Simulation summary

According to r2SCAN+rVV10, non-crystalline Zn0.53In0.22Ga0.16Sn0.09Ox (remark: a learned potential made the glass; this method failed its lab check; its conductivities tend to be low) has an Allen–Feldman thermal conductivity κAF at T = 100 K of 0.449 W/(m K), an Allen–Feldman thermal conductivity κAF at T = 150 K of 0.583 W/(m K), an Allen–Feldman thermal conductivity κAF at T = 200 K of 0.673 W/(m K), an Allen–Feldman thermal conductivity κAF at T = 250 K of 0.734 W/(m K), an Allen–Feldman thermal conductivity κAF at T = 400 K of 0.826 W/(m K) and an Allen–Feldman thermal conductivity κAF at T = 500 K of 0.853 W/(m K).

According to r2SCAN+rVV10, non-crystalline Si0.52Ca0.29P0.11B0.08Ox (remark: a learned potential made the glass; this method failed its lab check; its conductivities tend to be low) has a κAF(300 K) of 0.738 W/(m K) and a thermal diffusivity at 300 K of 0.390 mm²/s.

At the r2SCAN+rVV10 level, non-crystalline Se0.47Te0.39Ge0.14 (remark: a learned potential made the glass) shows a gravimetric density of 4.894 g/cc, a tensile modulus of 17.055 GPa, a mean coordination of 2.340, a mean bond length ⟨d⟩ of 2.537 angstrom and an energy of formation ΔEf of -0.024 eV per atom.

At the r2SCAN+rVV10 level, amorphous Si71Sr19La10 oxynitride with 63% N (remark: a learned potential made the glass; this method failed its lab check; its conductivities tend to be low) shows a κAF(300 K) of 0.809 W/(m K) and a thermal diffusivity at 300 K of 0.416 mm²/s.

At the r2SCAN+rVV10 level, non-crystalline Hf0.6Al0.16Zr0.16La0.08Ox (remark: a learned potential made the glass) shows a minimum thermal conductivity at 300 K (Cahill-Pohl model) of 0.95 W/(m K), a high-T Cahill-Watson-Pohl minimum thermal conductivity of 1.1 W/(m K), a longitudinal sound speed cL of 4.99 km s⁻¹ and a transverse sound velocity vt of 2.66 km s⁻¹.

At the HSE06 hybrid DFT level, an interstitial hydrogen atom in non-crystalline zirconium-oxygen (33.3 at.% Zr and 66.7 at.% O) (remark: this method failed its lab check; a learned potential made the glass; the carrier often lies away from the defect) shows a standard deviation of the (+1/0) charge transition level above the VBM across sites of 0.17 eV and a standard deviation of the (0/-1) charge transition level above the VBM across sites of 0.26 eV.

At the r2SCAN with HSE06's shift level, non-crystalline Ta0.68Sr0.32Ox (remark: a learned potential made the glass) shows a theoretical Tauc optical gap of 4.865 eV and a refractive index at a wavelength of 633 nm of 1.987.

At the r2SCAN with HSE06's shift level, non-crystalline Zr0.6La0.21Ta0.19Ox (remark: a learned potential made the glass) shows a theoretical Tauc optical gap of 5.065 eV and a refractive index at a wavelength of 633 nm of 2.135.

At the r2SCAN with HSE06's shift level, non-crystalline Se0.53As0.24Te0.23 (remark: a learned potential made the glass) shows a refractive index at a wavelength of 1550 nm of 3.432.

According to r2SCAN+rVV10, non-crystalline yttrium-hafnium-oxygen (18.2 at.% Y, 18.2 at.% Hf and 63.6 at.% O) (remark: a learned potential made the glass) has a phonon heat capacity Cv(100 K) in the harmonic approximation of 0.142 kJ/(kg K), a phonon heat capacity Cv(150 K) in the harmonic approximation of 0.212 kJ/(kg K), a phonon heat capacity Cv(200 K) in the harmonic approximation of 0.266 kJ/(kg K), a phonon heat capacity Cv(250 K) in the harmonic approximation of 0.304 kJ/(kg K), a phonon heat capacity Cv(300 K) in the harmonic approximation of 0.332 kJ/(kg K) and a phonon heat capacity Cv(400 K) in the harmonic approximation of 0.366 kJ/(kg K).

According to r2SCAN+rVV10, non-crystalline silicon-boron-nitrogen (24 at.% Si, 67 at.% B and 9 at.% N, 2.292 g/cc) (remark: a learned potential made the glass; this method failed its lab check; its conductivities tend to be low) has an Allen–Feldman thermal conductivity κAF at T = 100 K of 0.416 W/(m K), an Allen–Feldman thermal conductivity κAF at T = 150 K of 0.639 W/(m K), an Allen–Feldman thermal conductivity κAF at T = 200 K of 0.799 W/(m K), an Allen–Feldman thermal conductivity κAF at T = 250 K of 0.911 W/(m K), an Allen–Feldman thermal conductivity κAF at T = 400 K of 1.09 W/(m K) and an Allen–Feldman thermal conductivity κAF at T = 500 K of 1.14 W/(m K).

According to r2SCAN meta-GGA, a-Ni0.42W0.35B0.15P0.08 (remark: a learned potential made the glass; this method failed its lab check) has a thermal conductivity (electron + phonon) at 600 K of 9.24 W/(m K).

At the r2SCAN+rVV10 level, non-crystalline Si0.5Mg0.4Li0.1Ox (remark: a learned potential made the glass; this method failed its lab check; its conductivities tend to be low) shows an Allen–Feldman thermal conductivity κAF at T = 100 K of 0.493 W/(m K), an Allen–Feldman thermal conductivity κAF at T = 150 K of 0.714 W/(m K), an Allen–Feldman thermal conductivity κAF at T = 200 K of 0.867 W/(m K), an Allen–Feldman thermal conductivity κAF at T = 250 K of 0.973 W/(m K), an Allen–Feldman thermal conductivity κAF at T = 400 K of 1.15 W/(m K) and an Allen–Feldman thermal conductivity κAF at T = 500 K of 1.21 W/(m K).

At the r2SCAN+rVV10 level, non-crystalline La0.75Hf0.25Ox (remark: a learned potential made the glass; this method failed its lab check; its conductivities tend to be low) shows an Allen–Feldman thermal conductivity κAF at T = 600 K of 0.829 W/(m K).

At the r2SCAN+rVV10 level, amorphous Si15Ge5Se80 (remark: a learned potential made the glass) shows a phonon heat capacity Cv(100 K) in the harmonic approximation of 0.224 kJ/(kg K), a phonon heat capacity Cv(150 K) in the harmonic approximation of 0.270 kJ/(kg K), a phonon heat capacity Cv(200 K) in the harmonic approximation of 0.297 kJ/(kg K), a phonon heat capacity Cv(250 K) in the harmonic approximation of 0.313 kJ/(kg K), a phonon heat capacity Cv(300 K) in the harmonic approximation of 0.323 kJ/(kg K) and a phonon heat capacity Cv(400 K) in the harmonic approximation of 0.335 kJ/(kg K).

At the r2SCAN+rVV10 level, non-crystalline Si0.54La0.4B0.06Ox (remark: a learned potential made the glass) shows a phonon heat capacity Cv(100 K) in the harmonic approximation of 0.204 kJ/(kg K), a phonon heat capacity Cv(150 K) in the harmonic approximation of 0.295 kJ/(kg K), a phonon heat capacity Cv(200 K) in the harmonic approximation of 0.366 kJ/(kg K), a phonon heat capacity Cv(250 K) in the harmonic approximation of 0.422 kJ/(kg K), a phonon heat capacity Cv(300 K) in the harmonic approximation of 0.468 kJ/(kg K) and a phonon heat capacity Cv(400 K) in the harmonic approximation of 0.534 kJ/(kg K).

At the r2SCAN meta-GGA level, non-crystalline Ta0.61Zr0.26N0.13 (remark: a learned potential made the glass; some cells are partly ordered) shows a Kubo–Greenwood ρdc at 300 K of 175 μΩ-cm.

According to r2SCAN+rVV10, non-crystalline SiH (atomic ratio Si:H = 95:5, 2.312 g/cc) (remark: a learned potential made the glass; this method failed its lab check; its conductivities tend to be low) has an Allen–Feldman thermal conductivity κAF at T = 100 K of 0.454 W/(m K), an Allen–Feldman thermal conductivity κAF at T = 150 K of 0.594 W/(m K), an Allen–Feldman thermal conductivity κAF at T = 200 K of 0.674 W/(m K), an Allen–Feldman thermal conductivity κAF at T = 250 K of 0.721 W/(m K), an Allen–Feldman thermal conductivity κAF at T = 400 K of 0.783 W/(m K) and an Allen–Feldman thermal conductivity κAF at T = 500 K of 0.800 W/(m K).

According to r2SCAN+rVV10, non-crystalline Sn0.5Ge0.3W0.2Ox (remark: a learned potential made the glass) has a minimum thermal conductivity at 300 K (Cahill-Pohl model) of 0.71 W/(m K), a high-T Cahill-Watson-Pohl minimum thermal conductivity of 0.76 W/(m K), a longitudinal sound speed cL of 3.80 km s⁻¹ and a transverse sound velocity vt of 2.15 km s⁻¹.

According to r2SCAN with HSE06's shift, non-crystalline Se0.43Si0.32Ge0.25 (remark: a learned potential made the glass) has a refractive index at a wavelength of 1550 nm of 2.996.

At the r2SCAN+rVV10 level, non-crystalline Ga0.63Zn0.37Ox (remark: a learned potential made the glass; this method failed its lab check; its conductivities tend to be low) shows a κAF(300 K) of 0.808 W/(m K) and a thermal diffusivity at 300 K of 0.311 mm²/s.

According to r2SCAN+rVV10, non-crystalline Si0.47B0.34P0.19Ox (remark: a learned potential made the glass) has a ⟨Z*⟩ of B of 2.36 e, a ⟨Z*⟩ of O of -1.55 e, a ⟨Z*⟩ of P of 3.36 e and a ⟨Z*⟩ of Si of 3.29 e.

According to HSE06 hybrid DFT, a substitutional calcium impurity at the hafnium site in non-crystalline aluminum-hafnium-oxygen (25 at.% Al, 12.5 at.% Hf and 62.5 at.% O) (remark: this method missed its lab check; a learned potential made the glass) has a site-to-site standard deviation of the vertical transition level (-1 → -2) relative to the valence band maximum of 0.27 eV.

At the r2SCAN+rVV10 level, non-crystalline B0.37Si0.37Al0.26Ox (remark: a learned potential made the glass) shows a phonon heat capacity Cv(500 K) in the harmonic approximation of 1.06 kJ/(kg K) and a phonon heat capacity Cv(600 K) in the harmonic approximation of 1.13 kJ/(kg K).